First-principles data

compound & case & theory & remark & energy barrier of the back reaction from the adsorbed products [eV] \\
\hline
amorphous SiO$_2$ with an OH coverage of 4.1 nm⁻² & etch step (*O)SiF3 + HF(g) + NH3(g) → *OH + NH3(g) + SiF4(g) (HF breaking the last Si-O back bond, with NH3 as the proton's relay; once the site has reacted with 2 HF), bonded neighbors of one Si in the initial state: F (1.57 Å), F (1.57 Å), F (1.57 Å), O (1.59 Å), lateral cell area 1.45 nm² & rev-vdW-DF2//r2SCAN+rVV10 & r2SCAN+rVV10 missed its lab check on barriers; a higher saddle may lie on the way; a lower path may exist; one patch of a glass that a learned potential made; one site of one small amorphous model; the saddle covers only a later part of the step; the saddle covers only part of the step; the saddle may be that of another motion; the surface is metastable, as it has a lower form & 0.14 \\